| formula | symmetry | system | method | DOS near E_F (about ±0.4 eV) [states/eV per atom] |
|---|---|---|---|---|
| Ca2PdAu | P4/mmm | neutral vacancy on the Au sublattice, 32-atom host supercell | GGA-PBEsol | 0.459 |
| Pt5SSe8Te | P3m1 | neutral Se on the Pt site (site 1 of 5), 45-atom host supercell | HSE06+D3(BJ) | 0.158 |